First-principles data

We ran GAM on the neutral point defect v_Nb (site 4 of 5) in WNb11 (Immm, orthorhombic) (36-atom cell, Nb-rich) (remark: doubtful: it includes the strain energy of another functional's geometry) and found that its formation energy E_f is 4.28 eV.